| Compound | Space group | Case | Functional | Remark | Result |
|---|---|---|---|---|---|
| reactant complex for gas-phase oxidative addition of CH3CH2I to RhCl(PF3)2 to give Rh(C2H5)ClI(PF3)2 | - | spin multiplicity 1 | ωB97M-V//ωB97X-D3(BJ) | not checked against measurements | relative enthalpy at 298 K (vs. separated reactants) -105.7 kJ/mol |
| Σ59 (553)[1-10] symmetric tilt grain boundary in bcc W | - | - | r2SCAN meta-GGA | not checked against measurements | W_sep (to plain, relaxed crystal faces) 4.98 J/m2; single-crystal cleavage work parallel to the boundary planes 7.85 J/m2 |
| a free-standing (110) film of 4 cation layers cut from anatase (I41/amd) TiO2 | - | bare | one-shot HSE06 on r²SCAN+rVV10 orbitals and geometries | not checked against measurements; one-shot gaps come out too wide in this compound; the k-mesh can miss a band edge | electron affinity averaged over both surfaces 3.35 eV; calculated band gap Eg (counting any surface states) 4.87 eV |
| amorphous In-Zn oxide (In:Zn = 1:1) | - | O atom (bonded to 2 In and 2 Zn; 2.75 Å from the defect) at interstitial H (charge -1; as H on metal; nearest metals In at 1.8 Å, Zn at 2.3 Å, Zn at 2.6 Å, Zn at 2.7 Å and In at 3.2 Å) | r2SCAN meta-GGA | such values missed their lab check; a learned potential made the glass; usually not the lowest form at this charge | C_Q(¹⁷O) -1.57 MHz; ηQ 0.61 |
| Cu | Fm-3m | H trapped at a vacancy, H next to 5 Cu | RPBE on rescaled r²SCAN geometries | - | ZPE-uncorrected E_bind(H_i–vacancy) with attraction taken as positive 0.23 eV; energy released when the vacancy captures an interstitial H atom (positive if exothermic, with r²SCAN zero-point correction) 0.23 eV |
| O2 on Si0.5Ge0.5(100) with Si–OH and Ge–H on every dimer, arranged on alternate sides of the row | - | molecularly adsorbed at 0.82 per nm² | r²SCAN+rVV10 | the gap nearly closes, so it's sensitive to the cell and method; one random arrangement of the alloy; at best metastable, as a reacted form is lower in r2SCAN+rVV10; a bond of the surface opens | net QTAIM charge of the adsorbate -1.73 e; VL shift upon adsorption 0.30 eV; size of the Hirshfeld-partitioned spin moment on the adsorbed species 0.00 μB |
| van der Waals heterostructure of monolayer InSe on polar monolayer Ga2Te3 (α-In2Se3 structure) | - | 1×1 cell on a 1×1 polar layer, mismatch taken up by the polar layer, as its dipole flips from pointing away from InSe to pointing at it | optB86b-vdW | not checked against measurements; rough, as the gap is nearly or fully closed | ΔE 0.68 meV Å⁻²; variation of the out-of-plane electrostatic potential step Δφ (upper vacuum minus lower vacuum) 1.206 V; change in the average electrostatic potential at the InSe atoms relative to that at the polar-layer atoms 0.470 V |
| gaseous Ti(N(CH3)2)3Cp | - | partial pressure 10 Pa in 100 Pa of N2 | unimolecular rate theory on CCSD(T)//PBE0-D3(BJ) | the same calculation in ωB97M-V missed its lab check on main-group rates | log10 of the total unimolecular decomposition rate constant in s⁻¹ at 100 °C, one-step channels -5.1; log10 of the total unimolecular decomposition rate constant in s⁻¹ at 200 °C, one-step channels -1.4; log10 of the total unimolecular decomposition rate constant in s⁻¹ at 300 °C, one-step channels 1.0; log10 of the total unimolecular decomposition rate constant in s⁻¹ at 400 °C, one-step channels 2.8; T(k_tot = 0.01 s⁻¹) for one-step unimolecular decomposition 180 °C |